First-principles data

* Br-substituted β-Ga₂O₃ (C2/m, Br on O sites, Br/(Br+O) = 5.56 at.%, 3.2×10²¹ cm⁻³), periodic array of neutral dopants, site beside 3 Ga (1 of them tetrahedral), at the undoped r2SCAN lattice, no spin-orbit coupling: HSE06 on r2SCAN geometries (remark: not checked against measurements; forms that distort the whole host were lower) mean energy of the Br p level in the valence band (above the valence band edge) -0.16 eV, bottom of the Br p level in the valence band (above the valence band edge) -0.39 eV, top of the Br p level in the valence band (above the valence band edge) -0.05 eV, filling of the Br p level in the valence band 100 %, share on Br of the Br p level in the valence band 32 %